monoclinic Sr2Cu(PO4)2 (space group C2/m, No. 12)
functional: r2SCAN
max. phonon frequency: 1173 1/cm
highest long-wavelength LO phonon frequency ωLO: 1163 1/cm
average phonon frequency: 442 1/cm
equivalent Debye temperature for the first phonon frequency moment: 848 K
widest gap in the phonon density of states: 279 1/cm
energy of zero-point lattice vibrations: 82.2 meV per atom